Calculated properties

We ran rev-vdW-DF2 on an ordered monolayer of the alcohol C8H18O (R-OH → RO* + H*, R = octyl, H* on a surface anion) on bare α-Al2O3(1-102) (4.11 molecules per nm², 1 per cell) (remark: this kind of calculation missed its lab check; such changes were mostly too negative) and found that its change in work function on coating (the step in the vacuum level, with no band bending) is -0.51 eV.